Calculated properties

NbCrSi (niobium chromium silicide) (P-62m, No. 189)
functional: PBE, from the Fermi surface
mean free-carrier plasma frequency ω_pl: 1.90 eV

Fe3GeTe2 (P63/mmc)
functional: r²SCAN+rVV10, from the Fermi surface
mean free-carrier plasma frequency ω_pl: 3.24 eV

Ti-In compound Ti3In4 (P4/mbm, No. 127)
functional: PBEsol, from the Fermi surface
mean free-carrier plasma frequency ω_pl: 1.96 eV

LuMgPb (I4/mmm)
functional: r²SCAN+rVV10, from the Fermi surface
mean free-carrier plasma frequency ω_pl: 3.14 eV